Formula & Space group & System & Theory & Remark & Result & measured \\
\hline
Pt3Au overlayer on Rh-covered Pd(111) (strain −2%) & - & - & RPBE with the computational hydrogen electrode & - & overpotential of oxygen reduction 0.434 V; overpotential of hydrogen evolution 0.02 V & - \\
hexagonal WC & P-6m2 & (0001) surface, another cut & DFT (r2SCAN) & - & surface energy 4.99 J/m2 & WC (P-6m2): mean surface energy = 2.8 J/m² \\
Mg2PtSi & No. 194 & - & DFT (r2SCAN) & - & net moment 0.00 μB/atom & - \\
Si:P (60 nm, 1×10²¹ cm⁻³) on Si:In (1×10¹⁸ cm⁻³) annealed 0.001 s at 1175 °C with interstitial ratio C_I/C_I* = 0.6 & - & - & r2SCAN solubility by mass action in a pair-diffusion simulation & - & active dopant at the surface 26.8 10¹⁹ cm⁻³ & - \\
CuGaSe2 grown in a hydrogen ambient (10^−2 bar, 350 °C, anion share 1, Cu share 0.6) with Li at a doping level of 10^20.7 cm⁻³ and given a post-growth anneal at 350 °C & - & - & our DFT code (r2SCAN) & - & acceptor level 0.0408 eV & - \\
TiW2B4 & No. 71 & hydrogen at an interstitial site & DFT (r2SCAN) & - & binding energy of one added H atom -1.78 eV; volume that one added H atom takes up 2.7 Å³; change of the cell's net moment with one H atom added 0.00 μB & - \\
phosphorus-doped MoS2 with a dopant concentration of 10^17.85 cm⁻³, grown at 1100 °C with anion share 0.75 and a hydrogen partial pressure of 10^0 bar & - & - & VASP (PBEsol) & hydrogen from H2 or its compound with the anion, whichever gives it the lower chemical potential & log10 of the holes per cm³ 17.52; log10 of the compensating charge per cm³ 13.03; log10 of the solubility per cm³ 18.79; supersaturation -0.277 eV & - \\
CdPdTe & No. 216 & (210) surface & DFT-PBE & - & surface energy 0.45 J/m2 & - \\
strontium hydride iodide & No. 129 & - & DFT (r2SCAN) & - & energy of formation -1.37 eV/atom & - \\
Mg3V5B12 & No. 187 & - & DFT (r2SCAN) & - & energy of formation -0.59 eV/atom & - \\
Bi2Ti2O7 & Fd-3m & - & DFT (r2SCAN) & - & net moment 0.00 μB/atom & - \\
Th5Pb4 & No. 193 & - & DFT (r2SCAN) & - & density 11.87 g/cm³; energy above competing phases -55 meV/atom; cohesive energy 5.05 eV/atom; states at Fermi level 0.64 per eV per atom & - \\